Computed values

| formula | space group | case | functional | total energy per atom referenced to zero strain [meV/atom] | direction-averaged in-plane stress σ<sub>ip</sub> (positive for tension) [GPa] |
|---|---|---|---|---|---|
| tetragonal ordered Hf<sub>0.5</sub>Zr<sub>0.5</sub>GeO<sub>4</sub> | I-4 | +1% (100) biaxial strain | MACE-MPA-0 (machine-learned potential) | 2.332 | 3.471 |